Calculated properties

## 3C-silicon carbide, Rh_Si defect, N↑ − N↓ equivalent to 1 μB at q = 0 and 2 μB at q = -1
HSE06 + one-dimensional multiphonon theory results
remark: the carrier changes its orbital on the way; such values missed their lab check badly, and real capture can be far faster
direct multiphonon capture cross-section at 300 K (electron capture at charge 0): 2.3e-15 cm²
direct multiphonon capture cross-section at 150 K (electron capture at charge 0): 3.1e-15 cm²
direct multiphonon capture cross-section at 450 K (electron capture at charge 0): 2e-15 cm²
direct multiphonon capture coefficient at 300 K (electron capture at charge 0): 4.8e-08 cm³/s
activation energy of the capture cross-section near 300 K (electron capture at charge 0): -0.01 eV

## fcc Cu Σ5(310)[001] symmetric tilt grain boundary with substitutional Ti, GB area per Ti atom 0.20 nm², pulled perpendicular to the GB at 0 K with Poisson contraction suppressed, GBs spaced 12 Å apart in a 40-site bicrystal of minimum transverse size 3.6 Å
r2SCAN meta-GGA results
remark: not checked against measurements; usually a few % past an instability
ideal tensile strength (the highest normal stress): 20.3 GPa

## Co [P63/mmc], P on Co's site at the basal ⟨a⟩ edge dislocation, Burgers vector 1/3⟨11-20⟩, line along ⟨1-100⟩, glide plane (0001), one defect per 8.7 Å of line
RPBE results
distance from P to its nearest atom (in the bulk): 2.50 Å
Löwdin charge of P (in the bulk): -0.54 e
Hirshfeld moment of P (in the bulk): 0.06 μB

## a shorted capacitor of polar (Pca21) Hf0.5Zr0.5O2 (001) between Ti-ended TiN(111) electrodes, 8 cation planes thick, ordered alloy, rock-salt TiN strained to fit the film, abrupt single-domain model, polarization counted from cubic fluorite, with Zr in place of all the outermost cations at its top interface, polarized away from the top interface
LDA on r2SCAN+rVV10 geometries results
remark: not checked against measurements; the film became distorted at an interface; the reference film became distorted at an interface
shift of the top interface's electron barrier from the stoichiometric interface's: 0.05 eV

## C_i near the a-Al2O3/a-InGaZn4O7 interface, 1.8 Å inward from interface 1 in amorphous InGaZn4O7, bonded to 3 O at q = +4 and to 1 O + 2 Zn at q = 0
HSE06 hybrid DFT results
remark: one site in one model; one charge is only metastable; not converged with the cell's size; its depth differs with its charge; this method missed its lab check; includes rebonding
vertical level above valence band of amorphous InGaZn4O7 (charge +1 to +2): 0.34 eV
relaxation energy after the vertical transition (charge +1 to +2): 3.69 eV
mass-weighted displacement ΔQ between the charge states (+2/+1): 21.8 amu^½ Å

## silicon [Fd-3m, #227], thallium impurity on a silicon site at a pure-edge Lomer dislocation, Burgers vector 1/2⟨110⟩, line along ⟨110⟩, glide plane (001), core structure: 5/7 ring, one defect per 15.4 Å of line
r2SCAN meta-GGA results
remark: the crystal between the cell's cores is strongly sheared
distance from Tl to its nearest atom (at the core, charge -1): 2.63 Å
Löwdin charge of Tl (at the core, charge -1): -0.18 e
distance of its best site from the core's centre (charge -1): 3.0 Å
excess Voronoi volume of its best site in the clean core (charge -1): 20.7 %

## a-In-Zn-O (cation ratio In:Zn = 1:2), O atom (of a hydroxyl; neighbours Zn at 2.03 Å (which has 5 O), Zn at 2.05 Å (4 O), In at 2.26 Å (6 O); H at 0.969 Å; 0.97 Å from the defect) at interstitial H (charge +1; as a hydroxyl; nearest metals Zn at 2.4 Å, Zn at 2.4 Å, Zn at 2.5 Å, Zn at 2.6 Å and In at 2.8 Å)
r2SCAN meta-GGA results
remark: such values missed their lab check; a learned potential made the glass
quadrupole coupling C_Q of ¹⁷O: -6.39 MHz
field-gradient asymmetry η: 0.32

## HfO2 [Pca21], In on Hf's site, charge +1, spin 1, about C1 symmetry
HSE06 hybrid DFT results
remark: a lower, rearranged state exists; the electron may be partly the host's own
net spin on all the Hf atoms: -0.07 electrons
net spin on all the In atoms: 0.00 electrons
net spin on all the O atoms: 2.07 electrons

## β-Si3N4(0001) with 6.0 NH2 and 6.0 NH per nm², reaction N-AlEt2* + NH3 + NH3 → N-AlEt(NH2)* + C2H6 + NH3 (co-reactant's ligand exchange; following N-H* + AlEt3 → N-AlEt2* + C2H6; the grafted Al is bonded to one N and two NH2 of the surface), 1.50 nm² cell
rev-vdW-DF2//r2SCAN+rVV10 results
remark: not checked against measurements
reaction energy (from the separated reactants to the separated products): -0.64 eV
reaction energy (from the separated reactants to the separated products, at the best site found): -1.21 eV
reaction energy (from the separated reactants to the adsorbed products, before desorption): -1.14 eV
desorption energy of both gaseous products: 0.50 eV

## the reaction CH3OH* → CH2OH* + H* on Rh(211) precovered with 1.7 hfac per nm², 1.78 nm² cell, hfac: hexafluoroacetylacetonate
r2SCAN+rVV10//rev-vdW-DF2 results
remark: the same calculation in rev-vdW-DF2 missed its lab check on clean surfaces' barriers; the layer has a lower arrangement that the search missed; the layer rearranges into a higher form than its reference, and a lower one may exist; the search may have missed a lower arrangement of the layer; the slab's lower magnetic state isn't used; the clean surface's cell may differ in width
energy of the transition state less that on the clean surface, both relative to the gas: -0.34 eV

## rhombohedral Bi2Te3 [R-3m], interstitial Mg
DD-RSH-CAM + a hydrogenic model with r2SCAN's band mass results
remark: a lower state may be missing; spin-orbit coupling matters here, and is left out; this method missed its lab check
transition level above valence band (+2/+1): 0.70 eV
transition level below conduction band (+2/+1): 0.00 eV
transition level above valence band (+1/0): 0.70 eV
transition level below conduction band (+1/0): 0.00 eV

## CoFe [Pm-3m], in shear on (110) along [001], other stresses relaxed
DFT (PBEsol) results
distance between the Co-Fe neighbours that the load stretches most (at 0% shear strain): 2.426 Å
distance between the Co-Fe neighbours that the load stretches most (at 1.4% shear strain): 2.443 Å
distance between the Co-Fe neighbours that the load stretches most (at 3.5% shear strain): 2.470 Å
distance between the Co-Fe neighbours that the load stretches most (at 7% shear strain): 2.518 Å
distance between the Co-Fe neighbours that the load stretches most (at 10.5% shear strain): 2.571 Å
distance between the Co-Fe neighbours that the load stretches most (at 14% shear strain): 2.627 Å

## niobium nitride [P-6m2, #187], Pd_N defect, chemical potentials bounded by the elemental phases or spontaneous vacancy formation, competing compounds not considered
PBEsol on r2SCAN geometries results
remark: not checked against measurements
solution energy (Nb-rich, Pd from bulk Pd): 6.63 eV
solution energy (N-rich, Pd from bulk Pd): 9.29 eV

## galena (PbS) [Fm-3m], Co on Pb's site
DD-RSH-CAM results
remark: this method missed its lab check
only stable charge: 0.00 e

## In on P's site near the interface of Al2O3 on In-terminated InP(001), 1.1 Å into the InP from interface 2, the lower cation-terminated (001) face of InP against Al2O3, at a site bonded to 4 In, Fermi level at the VBM of InP, against tetragonal In and black P
HISS results
remark: one site in one model; includes a wider rearrangement of the stack; a hybrid's energy for a metal is a doubtful reference; not checked against measurements
formation energy (charge +4): -0.87 eV
formation energy (charge +3): -0.68 eV
formation energy (charge +2): -0.49 eV
formation energy (charge +1): 0.78 eV
formation energy (charge 0): 1.71 eV
formation energy (charge -2): 4.93 eV

## beta-Ga2O3 [C2/m], V on Ga's site, octahedral Ga site, charge +2
HSE06 hybrid DFT results
distance from V to O (the 5th to 6th nearest O): 2.13 Å
stretching force constant between V and O (the 5th to 6th nearest O): -1.5 eV/Å²

## carbon [Fd-3m, #227], Se_C defect, charge -1, spin 1/2, about Cs symmetry, nucleus: Se with 4 C at 1.84 to 1.87 Å, part of the defect and with the most spin
r2SCAN on HSE06 geometries results
remark: this charge is never the stable one; probably depends on the cell's size
net spin on the atom (in its Voronoi cell): 0.192 electrons

## reaction Si2H6* + Cl* → SiH3SiH2* + HCl* on Si-terminated Mo3Si(110) precovered with 8.9 Cl per nm², slab area 1.35 × 10⁻¹⁴ cm² per cell
r2SCAN+rVV10//rev-vdW-DF2 results
remark: not checked against measurements; an adsorbed state may be short-lived; the layer rearranges into a higher form than its reference, and a lower one may exist
reaction energy (each species adsorbed separately): 0.49 eV

## a shorted capacitor of polar (Pca21) Hf0.5Zr0.5O2 (001) between Si-ended CoSi2(001) electrodes, 8 cation planes thick, ordered alloy, fluorite-type CoSi2 strained to fit the film, abrupt single-domain model, polarization counted from cubic fluorite, with 1/2 H added for each outermost cation at its top interface, polarized toward the top interface
PBEsol with a finer k-mesh on r2SCAN+rVV10 geometries results
remark: the same calculation in HSE06 missed its lab check; the electrode is strained by up to 5.1%
electron barrier (interface that the polarization points away from): 1.20 eV
electron barrier (interface that the polarization points toward): 0.87 eV
hole barrier (interface that the polarization points away from): 2.81 eV
hole barrier (interface that the polarization points toward): 3.14 eV

## thermal ALD of Ir on Ir(100) from Ir(MeCp)(cod), then HCOOH, doses: 10 Pa for 2 s then 100 Pa for 10 s, with 5 s purges, cod: 1,5-cyclooctadiene
a mean-field microkinetic model on rev-vdW-DF2 (worse than guessing on published processes) results
remark: this model missed its lab check; the model has no sink for the precursor's carbon, so any that stays limits growth; no growth of Ir, with solid C favoured; that may be false, as this functional puts deposition too far uphill
net Ir growth per cycle (100 °C): 0.00 atoms/nm²
net Ir growth per cycle (200 °C): 0.00 atoms/nm²

## unsupported (101) nanosheet comprising 6 cationic layers of t-ZrO2 (P42/nmc), indexed on a 3.6 × 3.6 × 5.2 Å cell, with 2 H2O taken up on each face, doped with 1 Sr for Zr and 1 O vacancy per 45 Å² cell, dopants in the second cation layer
r2SCAN+rVV10 results
remark: not checked against measurements; includes a lasting rearrangement of the host; sensitive to the arrangement of H
change on doping in the vacuum-level step (face near the dopants minus far face): -0.85 eV

## dissociation of ZrI* into Zr* and I* on the Al-terminated ZrAl3(110) surface of the D0₂₃ phase
optB88-vdW//rev-vdW-DF2 results
remark: the same calculation in rev-vdW-DF2 missed its lab check
activation barrier from the adsorbed reactant: 0.97 eV

## α-Ga2O3 (R-3c) with Mo on 6.25% of the Ga sites (2.6×10²¹ cm⁻³), periodic array of neutral dopants, at the undoped r2SCAN lattice, no spin-orbit coupling
HSE06 on r2SCAN geometries results
remark: not checked against measurements
shift of the valence band edge on doping (aligned at the host's cores): -0.085 eV
spectral weight kept by the valence band edge: 94 %
share of the valence band edge on Mo: 0.3 %
spin splitting of the valence band edge (minority minus majority): 0.032 eV
shift of the conduction band edge on doping (aligned at the host's cores): 0.207 eV
spectral weight kept by the conduction band edge: 95 %

## amorphous In-Ga-Zn-O (In:Ga:Zn = 5:1:6), O atom (bonded to 1 In and 3 Zn; to 1 In and 2 Zn without the defect; 3.84 Å from the defect) at interstitial H (charge +1; as a hydroxyl; nearest metals Zn at 2.4 Å, Zn at 2.4 Å, In at 2.6 Å, Ga at 2.7 Å and In at 2.9 Å)
LAK on r2SCAN geometries results
remark: such values missed their lab check; a learned potential made the glass
quadrupole coupling C_Q of ¹⁷O: 1.66 MHz